Simulation summary

1. the gas-phase dissociative electron attachment e⁻ + WSF → WS + F⁻: ωB97M-V//ωB97X-D3(BJ) (remark: not checked against measurements; a ground state's spin is unsure) thermochemical threshold at 0 K 2.61 eV
2. dissociative ionization of gas-phase SbCl2(SH) by electron impact to give SbCl(SH)⁺ + Cl + 2e⁻: B2GP-PLYP-D3(BJ)//ωB97X-D3(BJ) (remark: not checked against measurements) thermochemical threshold at 0 K 11.02 eV
3. the gas-phase dissociative ionization e⁻ + SiH3(CH2Ph) → SiH3 + CH2Ph⁺ + 2 e⁻: ωB97M-V//ωB97X-D3(BJ) (remark: not checked against measurements) thermochemical threshold at 0 K 10.42 eV
4. electron-impact dissociative attachment of GeBr3I gas forming GeBr3 and I⁻: ωB97M-V//ωB97X-D3(BJ) (remark: not checked against measurements) thermochemical threshold at 0 K -0.61 eV
5. the gas-phase dissociative electron attachment e⁻ + HfCl3(OiPr) → HfCl2(OiPr) + Cl⁻: B2GP-PLYP-D3(BJ)//ωB97X-D3(BJ) (remark: not checked against measurements) thermochemical threshold at 0 K 1.83 eV
6. the gas-phase dissociative electron attachment e⁻ + NbO2Cl → NbO2⁻ + Cl: r2SCAN-D4//ωB97X-D3(BJ) (remark: not checked against measurements) thermochemical threshold at 0 K 3.06 eV
7. Br⁻ formation from gaseous AlBrI2 by electron-induced ion-pair dissociation, leaving AlI2⁺: CCSD(T)//ωB97X-D3(BJ) (remark: not checked against measurements) thermochemical threshold at 0 K 8.01 eV
8. gas-phase dissociative ionization e⁻ + PbMe → Pb⁺ + CH3 + 2 e⁻: ωB97M-V//ωB97X-D3(BJ) (remark: not checked against measurements) thermochemical threshold at 0 K 8.55 eV
9. the gas-phase dissociative ionization e⁻ + Sc(vinyl)Cl2 → ScCl2⁺ + C2H3 + 2 e⁻: PBE0-D3(BJ)//ωB97X-D3(BJ) (remark: not checked against measurements) thermochemical threshold at 0 K 10.54 eV
10. electron-impact ion-pair formation from gas-phase LaCl3(NH3) producing LaCl3⁻ and NH3⁺: r2SCAN-D4//ωB97X-D3(BJ) (remark: not checked against measurements) thermochemical threshold at 0 K 9.64 eV
11. the gas-phase dissociative electron attachment e⁻ + ZrCp2Cl → ZrCpCl⁻ + Cp: B2GP-PLYP-D3(BJ)//ωB97X-D3(BJ) (remark: not checked against measurements; a ground state's spin is unsure) thermochemical threshold at 0 K 3.98 eV
12. gas-phase dissociative ionization e⁻ + SeH(OMe) → SeH + OCH3⁺ (rearranged) + 2 e⁻: PBE0-D3(BJ)//ωB97X-D3(BJ) (remark: not checked against measurements) thermochemical threshold at 0 K 9.38 eV
13. electron-impact dissociative attachment of SiF2(OH) gas forming SiF(OH) and F⁻: r2SCAN-D4//ωB97X-D3(BJ) (remark: not checked against measurements) thermochemical threshold at 0 K 1.51 eV
14. gas-phase ion-pair formation e⁻ + SiMe(OH)2 → SiMe(OH)⁺ + OH⁻ + e⁻: B2GP-PLYP-D3(BJ)//ωB97X-D3(BJ) (remark: not checked against measurements) thermochemical threshold at 0 K 10.27 eV
15. the gas-phase dissociative ionization e⁻ + Mo(CO)2(NH3) → Mo(CO)(NH3)⁺ + CO + 2 e⁻: ωB97M-V//ωB97X-D3(BJ) (remark: not checked against measurements; unsure, as CCSD(T) disagrees; a ground state's spin is unsure) thermochemical threshold at 0 K 6.95 eV
16. gas-phase ion-pair formation e⁻ + GeEt4 → GeEt3⁺ + C2H5⁻ + e⁻: PBE0-D3(BJ)//ωB97X-D3(BJ) (remark: not checked against measurements) thermochemical threshold at 0 K 9.56 eV
17. electron-impact ion-pair formation from gas-phase Ga(SiCl3)Cl2 producing GaCl2⁻ and SiCl3⁺: PBE0-D3(BJ)//ωB97X-D3(BJ) (remark: not checked against measurements) thermochemical threshold at 0 K 7.73 eV
18. the gas-phase dissociative ionization e⁻ + GaI3 → GaI2⁺ + I + 2 e⁻: PBE0-D3(BJ)//ωB97X-D3(BJ) (remark: not checked against measurements) thermochemical threshold at 0 K 10.20 eV
19. gas-phase EI fragmentation pathway ClO2F + e⁻ → ClO2 + F⁺ + 2e⁻: B2GP-PLYP-D3(BJ)//ωB97X-D3(BJ) (remark: not checked against measurements) thermochemical threshold at 0 K 19.37 eV
20. the gas-phase dissociative ionization e⁻ + WCl5(SMe) → WCl5⁺ + SMe + 2 e⁻: r2SCAN-D4//ωB97X-D3(BJ) (remark: not checked against measurements) thermochemical threshold at 0 K 9.95 eV
21. ionizing electron–ZnH(CF3) collision in the gas phase that yields the ZnH cation, a neutral CF3 fragment and 2 free electrons: r2SCAN-D4//ωB97X-D3(BJ) (remark: not checked against measurements) thermochemical threshold at 0 K 11.02 eV
22. gas-phase dissociative ionization e⁻ + Si(OH)(OtBu)2 → Si(OH)(OtBu)⁺ + OtBu + 2 e⁻: ωB97M-V//ωB97X-D3(BJ) (remark: not checked against measurements) thermochemical threshold at 0 K 11.22 eV
23. gas-phase dissociative electron attachment e⁻ + Si(NEtMe)(OMe)2 → Si(NEtMe)(OMe) + OCH3⁻: PBE0-D3(BJ)//ωB97X-D3(BJ) (remark: not checked against measurements) thermochemical threshold at 0 K 1.33 eV
24. gas-phase ion-pair formation e⁻ + InMe2(NMe2) → InMe2⁺ + NMe2⁻ + e⁻: CCSD(T)//ωB97X-D3(BJ) (remark: not checked against measurements) thermochemical threshold at 0 K 8.14 eV